Ni$_2$PdZr$_2$, slab model of the (100) surface, film thickness ~10 Å, plane indexed on the ordered lattice | PBEsol | work function 3.80 eV
YbIn [Pm-3m], neutral Xe interstitial, 32-atom cell, from the pure elements | r²SCAN+D4 (remark: doubtful: it includes the strain energy of another functional's geometry) | defect formation energy 6.59 eV
Cu3AsS4 [Pmn21], W substituting for As, 1 in 4 | r2SCAN | lattice constant a 7.422 Å | lattice constant b 6.408 Å | lattice constant c 6.150 Å | mean distance from the doped site to its 4 nearest neighbours 2.241 Å | change in volume per atom 1.017 %
AgAs$_2$AuBa$_2$ [P$\bar{6}$m2] | PET-OMat-S (machine-learned potential) | volume 28.4 Å³/atom